compound  space group  system  functional  remark  ³⁵Cl HFC tensor principal component (smallest in magnitude) [MHz]  ³⁵Cl HFC tensor principal component (intermediate in magnitude) [MHz]  largest-magnitude principal component of A(³⁵Cl) [MHz]
m-ZrO2  -  chlorine at the oxygen position, charge +2, spin 1/2, on the O site with 3 Zr at a mean 2.09 Å, about C1 symmetry, nucleus: Cl with 2 O at 2.40 to 2.60 Å and 4 Zr at 2.45 to 2.95 Å, part of the defect, 2.4 Å from the atom with the most spin  HSE  this charge is never the stable one; the isotropic part lacks core polarization; in a test radical the isotropic part was over 25% off the all-electron value  16.3  16.5  114
4H-SiC  P63mc, #186  defect pair of chlorine at the carbon position and interstitial hydrogen, 4H polytype, charge -1, spin 1/2, on the hexagonal site of C, about C1 symmetry, nucleus: Cl with 3 Si at 2.15 to 2.47 Å, part of the defect, 2.47 Å from the atom with the most spin  HSE  the isotropic part lacks core polarization; in a test radical the isotropic part was over 25% off the all-electron value  16.2  16.8  24.8